## ZnO, (Mg_{Zn} + H_{i}) complex, charge +1, Cs symmetry, local vibrational mode: the 7th highest of 7 found about its light atoms, in a phonon gap
DFT (r2SCAN) results
remark: its lab check passed, but had no case like this
vibrational frequency in the harmonic approximation: 303 1/cm
ω_harm (²⁶Mg substituted for ²⁴Mg at the defect Mg): 299 1/cm

## Pca2_1 HfO2 (111) slab in vacuum (5 cation layers), polar direction c, 45 Å² surface cell with 1 H⁺ attached to the negative face and 1 F⁻ to the positive face
one-shot HSE06 on r²SCAN+rVV10 orbitals and geometries results
remark: not checked against measurements; sensitive to the arrangement of H; the k-mesh can miss a band edge
ionisation energy EI on the P+ side: 8.38 eV
VBM depth below the vacuum level of the negative polar face: 6.95 eV
electron affinity of the positive polar surface: 2.49 eV
electron affinity of the negative polar surface: 1.06 eV
theoretical band gap Eg (counting any surface states): 5.89 eV

## amorphous In-Zn oxide (In:Zn = 1:5), Zn atom (neighbours O at 1.96, 2.00 and 2.01 Å; H at 1.70 Å; nearest metal Zn at 2.87 Å; 1.7 Å from the defect) at an O vacancy holding one H (charge +1; as H on metal; the missing O was bonded to 1 In and 4 Zn; nearest metals Zn at 1.8 Å, Zn at 2.2 Å, In at 2.2 Å, Zn at 2.6 Å and Zn at 2.7 Å)
HSE06 ΔSCF on r²SCAN geometries results
remark: not checked against measurements; a learned potential made the glass; without the cell's charged background, about 0.2 eV higher per unit of positive charge
Zn 2p XPS binding energy shift vs. the mean over Zn atoms in the defect-free film: 0.28 eV

## amorphous indium gallium zinc oxide (In:Ga:Zn = 1:4:1 in atomic ratio) with interstitial oxygen, peroxide dumbbell when relaxed at charge 0, O–Ga 1.92/1.95 Å at one end, O–Ga 2.03 Å and O–Zn 2.06 Å at the other
DFT (r2SCAN) results
remark: a learned potential made the glass; not checked against measurements, and a related check on crystals missed; a single hole may be bound too weakly; one site in one model
(0/-1) defect level below the bottom of the conduction band: 0.63 eV
(-1/-2) defect level below the bottom of the conduction band: 0.94 eV
(0/-1) defect level above the top of the valence band: 1.26 eV
(-1/-2) defect level above the top of the valence band: 0.95 eV

## gaseous LaH(vinyl)2, name: hydridodivinyllanthanum
binary-encounter-Bethe (BEB) theory on Hartree-Fock orbitals with an ωB97M-V threshold results
remark: not checked against measurements; Hartree-Fock's electronic state may differ from DFT's
maximum total electron-impact ionization cross section: 16.4 Å²
peak position of the electron-impact ionization cross section: 66 eV

## AlH(CH3)Cl/RuAl(100) (Al-terminated)
detailed balance with unit sticking on r²SCAN+rVV10//rev-vdW-DF2 results
remark: the same calculation in rev-vdW-DF2 missed its lab check on binding energies
log10(kd/s⁻¹) for desorption at 200 °C: -7.6
log10(kd/s⁻¹) for desorption at 300 °C: -3.1
log10(kd/s⁻¹) for desorption at 400 °C: 0.0

## free-standing (100) slab of tetragonal (P42/nmc) ZrO2 with 16 cation layers, hkl relative to a 3.6 Å × 3.6 Å × 5.2 Å cell, unpassivated
r²SCAN+rVV10 results
remark: not checked against measurements
layer-averaged cation Bader charge (cation layer 7 from the surface, mean of top and bottom): 2.69 e
layer-averaged cation Bader charge (cation layer 8 from the surface, mean of top and bottom): 2.69 e

## Al3Ta [I4/mmm], randomly placed Ta vacancies, D022 structure, 6.2 per 100 lattice sites, or 25% of the Ta sites, atoms at rest, averaged over directions
PBEsol + Kubo-Greenwood results
remark: not checked against measurements; the true value may be far higher, owing to localization; the host has few or slow carriers, so it may be off severalfold; spin-orbit coupling, which is left out, would probably raise it
ρ0: 290 μΩ cm
residual resistivity per unit defect concentration: 46 μΩ cm per % of sites

## aqueous conversion of [Ge(HPO4)(OH)3]⁻ (tetrahedral, singlet, ligand bound by 1 phosphoryl O, protonated at phosphoryl O) to [Ge(H2PO4)(OH)4]⁻ (trigonal bipyramidal, singlet, ligand bound by 1 phosphoryl O, protonated at phosphoryl O ×2), balanced by liquid water; ligand, in any protonation state: phosphate
r²SCAN-D4/SMD//B3LYP-D4 with no outer waters results
remark: not checked against measurements
standard Gibbs free energy change at 25 °C: -2.9 kJ mol⁻¹

## Ni monomer on Ni(100)
RPBE results
remark: the same calculation in r2SCAN+rVV10 missed its lab check on metal adatoms
energy of adsorption from the free atom (negative for stable adsorption): -3.522 eV

## gaseous InH3(CO)⁻, doublet, anion of: carbonyltrihydridoindium
ωB97X-D3(BJ) results
distance from the indium centre to a ligand hydrogen atom: 1.769 Å
In-C internuclear distance: 2.336 Å
smallest C–In–H bond angle: 104 degrees
maximum C-In-H angle: 109 degrees
H–In–H angle: 113 degrees

## reaction N2H4* → NH2NH* + H* on Ru(0001) precovered with 0.6 cymene per nm², 1.59 nm² cell, cymene: p-cymene
harmonic transition-state theory on RPBE//rev-vdW-DF2 results
remark: any barrier to entering the layer is left out
log10(reaction probability per collision from the gas) at 300 °C, site blocking by the layer ignored: -5.1

## TiTaN2 [I4_1/amd], vacancy-mediated cobalt diffusion, ordered compound, not a random alloy, X_N–V_N pair (X = migrating atom)
PBEsol on r²SCAN geometries results
remark: not checked against measurements
impurity–vacancy binding energy (positive if attractive): 0.54 eV

## a-SiO2 with a surface OH coverage of 4.1 per nm², reaction [C4H7O2]* + Mo(CO)6 → [C4H7O2]Mo(CO)5* + CO at a full inhibitor layer of butanoic acid (bound by nPrCOOH + OH* → C4H7O2* + H2O; 3.4 per nm²), in-plane cell area 1.45 nm²
r²SCAN+rVV10 results
remark: not checked against measurements; one patch of a glass that a learned potential made; the slab has a lower form
final-state energy with products adsorbed, relative to reactants at infinite separation: 0.33 eV

## low-density non-crystalline InGaZnO4 (mass density 5.53 g/cm³), O atom (bonded to 1 In, 1 Ga and 1 Zn; 3.92 Å from the defect) at interstitial H (charge -1; as H on metal; nearest metals Ga at 1.6 Å, Zn at 2.0 Å, Ga at 2.6 Å, Zn at 3.1 Å and In at 3.2 Å)
DFT (r2SCAN) results
remark: not checked against measurements; a learned potential made the glass; usually not the lowest form at this charge; without the cell's charged background, about 0.2 eV higher per unit of positive charge; with the core hole its sign may differ
initial-state O 1s core-level binding energy shift relative to the O average in the defect-free film: -0.20 eV
initial-state oxygen 1s core-electron binding energy minus that of the same atom without the defect: -0.08 eV

## δ-ZnCl2(100), reaction Zn* + 2 Cl* + N2H4(g) → Zn vacancy + ZnCl2(N2H4)(g) at a top Zn atom (originally bonded to 4 Cl), 1.82 nm² cell
ωB97M-V//r²SCAN+rVV10 results
remark: not checked against measurements
overall energy of reaction per atom etched: 1.51 eV

## amorphous In-Zn-O with In:Zn = 5:1, In atom (with a share of the trapped electrons; neighbours O at 2.10, 2.13, 2.17 and 2.28 Å; nearest metal In at 2.83 Å; 4.34 Å from the defect) at interstitial H (charge -1; as a hydroxyl; nearest metals In at 2.4 Å, In at 2.7 Å, In at 2.7 Å, In at 2.7 Å and In at 2.8 Å)
r²SCAN ΔSCF results
remark: not checked against measurements; a learned potential made the glass; it may ionize in a larger cell; metals trap two of the electrons, and in HSE06 such forms are almost never as stable as charge +1; without the cell's charged background, about 0.2 eV higher per unit of positive charge
In 3d XPS binding energy shift vs. the mean over In atoms in the defect-free film: -0.69 eV

## one As dopant at a first-layer Cu lattice site of the Cu(111) slab
rev-vdW-DF2 results
remark: this method missed its lab check on pure metals
ΔE_sub (As from AsH3(g) − 3/2 H2(g), Cu to Cu(s)): -1.60 eV
energy of the impurity at this site relative to the same kind of site 4.1 Å deep (negative means more stable here): -1.07 eV

## amorphous In-Ga-Zn-O (In:Ga:Zn = 2:2:1), O atom (bonded to 1 In and 2 Ga; 3.61 Å from the defect) at interstitial H (charge -1; as H on metal; nearest metals Ga at 1.7 Å, Zn at 1.7 Å, In at 3.0 Å, Ga at 3.0 Å and In at 3.2 Å)
DFT (r2SCAN) results
remark: not checked against measurements; a learned potential made the glass; usually not the lowest form at this charge; includes a lasting rearrangement of the glass; without the cell's charged background, about 0.2 eV higher per unit of positive charge; with the core hole its sign may differ
initial-state O 1s core-level binding energy shift relative to the O average in the defect-free film: -0.09 eV
initial-state oxygen 1s core-electron binding energy minus that of the same atom without the defect: 0.18 eV

## TaCl5 [C2/m]
optB88-vdW//rev-vdW-DF2 results
remark: not checked against measurements; has imaginary modes
Gibbs free energy of formation at 200 °C from solid Ta and Cl2 gas at 1 bar (harmonic approximation): -1.276 eV/atom
Gibbs free energy of formation at 300 °C from solid Ta and Cl2 gas at 1 bar (harmonic approximation): -1.214 eV/atom
Gibbs free energy of formation at 400 °C from solid Ta and Cl2 gas at 1 bar (harmonic approximation): -1.152 eV/atom

## the gas-phase reaction Al(CH3CH(CH2)CH3)2Br → Al(CH3CH(CH2)CH3)(CH3CHCH2)Br + CH3
r²SCAN+rVV10//PBE0-D3(BJ) results
remark: not checked against measurements
enthalpy of reaction at 298 K: 285.6 kJ mol⁻¹

## the gas-phase reaction RuCp2 + SiF(OSiH3)3 → RuCpF + Si(OSiH3)3(cyclo[CHCHCHCHCH]), second reactant: a molecular model of a fluoride; surface modeled: silica
ωB97M-V//ωB97X-D3(BJ) results
remark: not checked against measurements
ΔHTS (298 K, singlet, step 1 of 2, vs. separated reactants): 227.2 kJ mol⁻¹

## rearranged form of bare β-Si3N4(0001), after replacing 2 N by 3 O at 4.0 places per nm², reaction 2 N(surface) + 3/2 O2(g) → 3 O(surface) + N2(g), 1.50 nm² slab cell
HSE06//r²SCAN+rVV10 results
remark: not checked against measurements; a rebuilt layer, which a real surface needn't reach; its edge-sharing tetrahedra may be unusually reactive
mean energy change of the reaction on going from zero to this coverage: -10.96 eV

## (010) surface of α-MoO3 with 10.8 HF per nm² adsorbed on the clean surface, 1.29 nm² slab cell
r²SCAN+rVV10 results
remark: a rebuilt layer, which a real surface needn't reach; from a provisional projection; the slab may be too thin
average ICOHP of the H-O bonds for added H coordinated to 1 O: -9.06 eV
average covalent bond order ICOBI between H and O for newly added H bonded to 1 O: 0.70